Calculated properties

Task: estimate the DFT-HSE06 result for a Ga dangling bond (backed by three N) with added SH near the interface of HfO2 on GaN(0001) (0.7 Å into the GaN from interface 1, the Ga face, (0001), of GaN against HfO2) (remark: one site in one model; the site was built around H, so may be tight; a lower structure may be missing; its depth differs with its charge; not checked against measurements).
Answer: free-radical SH binding energy (positive for binding), total charge +1 unchanged 0.81 eV

Task: estimate the DFT-HSE06 result for a Ga dangling bond (backed by two As and one O) with added SH near the interface of Al2O3 on cation-terminated In0.5Ga0.5As(001) (0.3 Å into the In0.5Ga0.5As from interface 2, the lower cation-terminated (001) face of In0.5Ga0.5As against Al2O3) (remark: one site in one model; the site was built around H, so may be tight; a lower structure may be missing; the passivant also bonds to other atoms; not checked against measurements).
Answer: free-radical SH binding energy (positive for binding), total charge 0 unchanged 2.89 eV, SH dissociation energy to the free SH radical, Fermi level at the valence-band edge of In0.5Ga0.5As 1.71 eV, Eb (>0 bound, free SH radical reference) at midgap EF of In0.5Ga0.5As 1.97 eV and binding energy (positive if bound) relative to a free SH radical, Fermi level at the CBM of In0.5Ga0.5As 2.23 eV

Task: estimate the HISS result for an O vacancy with added SH near the interface of amorphous SiO2 on amorphous InGaZnO4 (0.8 Å into the amorphous InGaZnO4 from interface 1) (remark: one site in one model; a lower structure may be missing; the passivant doesn't stay bonded at the defect; includes a wider rearrangement of the stack; not checked against measurements).
Answer: free-radical SH binding energy (positive for binding), total charge +2 unchanged 1.63 eV and binding energy with respect to the gas-phase SH radical (positive when bound) for EF at the conduction band edge of amorphous InGaZnO4 3.65 eV